First-principles data

LaNiAl (Pnma) by r2SCAN -> electrons per atom (filled shells, Al 3p) 2.1, band centre from the Fermi level (filled shells, Al 3p) -2.49 eV